First-principles data

According to PBEsol, a sheet of SnCdSe2 (+3% uniaxial strain along a shortest lattice vector) has a calculated minimum direct energy gap of 1.536 eV. At the r2SCAN+D3(BJ) level, Cd2 Cl1 I3 in No. 166 (+0.8% isotropic strain within the (0001) plane) shows a calculated minimum direct energy gap of 2.312 eV. According to r2SCAN, LuNbO₄ (lutetium niobate) in No. 115 has a calculated minimum direct energy gap of 2.361 eV. At the HSE06 level, B4 magnesium sulfide shows a calculated minimum direct energy gap of 4.552 eV. At the HSE06 level, tetragonal perovskite barium titanate (+1% strain applied along the [001] axis) shows a calculated minimum direct energy gap of 3.857 eV. Experiment gives unstrained BaTiO3 (P4mm) a smallest direct gap of 3.05 eV (298 K, optical absorption). At the HSE06@PBE level, Pt3 S4 Se4 Sn1 in No. 10 shows a calculated minimum direct energy gap of 1.017 eV. According to HSE06, Ga1 In1 S1 Se1 in No. 156 (at a pressure of 3 GPa) has a calculated minimum direct energy gap of 1.605 eV. At the PBEsol level, ZnGa6SiN8 in Pm shows a calculated minimum direct energy gap of 1.638 eV. At the r2SCAN level, a nanosheet of Ca1 H2 O2 shows a calculated minimum direct energy gap of 4.462 eV. According to B3LYP, YScGa4N6 in Cm (+1.6% biaxial strain in the (100) plane, other dimensions held) has a calculated minimum direct energy gap of 4.189 eV. At the PBE+D3 level, Li3Ag2F5 in Immm (+1.6% biaxial strain in the (001) plane) shows a calculated minimum direct energy gap of 1.340 eV. According to LDA, a nanosheet of CdI₂ (cadmium iodide) (under an in-plane biaxial strain of +1%) has a calculated minimum direct energy gap of 2.611 eV. At the PBEsol level, fergusonite yttrium niobate in No. 15 (ε = -2.4% along [100], all other strain components zero) shows a calculated minimum direct energy gap of 3.696 eV. Experimentally, unstrained YNbO4 (C2/c) has an optical gap of 4.1 eV (absorbance spectrum). According to PBE, Mg1 O6 Sn2 Zn1 in No. 146 (lattice fixed to that of MgZnGe₂O₆) has a calculated minimum direct energy gap of 2.811 eV. According to HSE06@PBE, a nanosheet of GaSe (gallium selenide) (-1% uniaxial strain along the shortest lattice vector) has a calculated minimum direct energy gap of 2.776 eV. At the PBEsol level, Lu2 Nb1 O8 V1 in No. 82 shows a calculated minimum direct energy gap of 2.740 eV.